First-principles data

[r2SCAN+rVV10] a free-standing (111) film of 3 cation layers cut from polar orthorhombic (Pca21) HfO2, polar axis c, with 4 H2O taken up on each face per 45 Å² cell (remark: not checked against measurements): mean bond length ⟨d⟩ between OH and its 2 cation neighbours on the face with positive bound charge = 2.18 Å, mean Bader charge on OH bonded to 2 cations at the positive polar face = -0.71 e, mean bond length ⟨d⟩ between OH and its 3 cation neighbours on the face with positive bound charge = 2.28 Å, mean Bader charge on OH bonded to 3 cations at the positive polar face = -0.69 e, ⟨d(M–H2O)⟩ for H2O bound to 1 cation on the P+ face = 2.41 Å, average QTAIM charge of H2O with 1 cation neighbor at the surface with positive polarization charge = -0.01 e
[r2SCAN+rVV10] unsupported 5-cation-layer (111) slab cleaved from ferroelectric o-Hf0.5Zr0.5O2 (Pca21), polar axis c, Hf and Zr in alternate planes, at -1.5% biaxial strain, with 1 × (OH⁻ added on the positive face and H⁺ added on the negative face) per 44 Å² cell (remark: not checked against measurements): average M–(μ_2-OH) bond length at the P− surface = 2.19 Å, mean q_Bader of OH bound to 2 cations (P− surface) = -0.70 e